compound  symmetry  system  functional  defect formation energy [eV]
ordered Ta0.5Nb0.5W2Mo  #115  neutral W vacancy (site 1 of 3), vs. pure elements, 32 atoms/cell  PBEsol  5.16